Within HSE06-D3(BJ)//r²SCAN+rVV10, the etch step (*Ge)2(*GeBr)GeBr + Br(g) → Ge-Br-Ge, with the radical bridging the two atoms whose bond has parted (Br• breaking the Ge-Ge dimer bond) on Ge(100)-(2×1) slab fully Br-capped at the dimers, one Br per dimer atom (simulation cell with a 1.28 nm² cross-section parallel to the surface) (remark: this method missed its lab check on barriers; a barrierless path may exist; semilocal DFT tends to lower or remove radicals' barriers; the saddle may be that of another motion) is found to have an activation barrier relative to the initial state of 0.21 eV, a reverse activation energy of 0.73 eV and a largest cumulative energy rise between any state and a later one on the reaction pathway of 0.21 eV.